Simulation summary

Q: What does DFT-HSE06 give for ZrTiAg in P4/nmm, tetragonal?
A: The incompressibility is 110 GPa.

Task: estimate the DFT-PBEsol result for Heusler YCu₂In in Fm3̄m, cubic.
Answer: incompressibility 97 GPa

Q: What does DFT-PBEsol give for BaAl2Se4 in I422?
A: The incompressibility is 32 GPa.

Q: What does MACE-MPA-0 (machine-learned potential) give for Na₃ReO₄ in I4̄2m, tetragonal?
A: The incompressibility is 42 GPa.

Q: What does DFT-PBEsol give for Gd₅YAg₄Al₂ in I4/mmm, tetragonal?
A: The incompressibility is 67 GPa.

Task: estimate the DFT-PBEsol result for BaSr₃Hg₄In₄ in Pm, monoclinic.
Answer: incompressibility 41 GPa

Task: estimate the DFT-PBEsol result for Mg₄CuAg₃Al₄ in P2/m, monoclinic.
Answer: incompressibility 83 GPa

Task: estimate the DFT-PBEsol result for EuLaPt₂Zn₂ in P3̄m1, trigonal.
Answer: incompressibility 80 GPa

Task: estimate the DFT-HSE06 result for Ca₂LaS₃ in P3̄m1, trigonal.
Answer: incompressibility 67 GPa

Q: What does DFT-PBEsol give for CoMn₈ in I4/mmm, tetragonal (remark: not the ground state; doubtful)?
A: The incompressibility is 310 GPa.

Task: estimate the DFT-HSE06 result for Zr2Nb2SnGe in Cmcm.
Answer: incompressibility 144 GPa

Task: estimate the DFT-PBEsol result for BeCdZn₂S₄ in I4̄2m, tetragonal.
Answer: incompressibility 78 GPa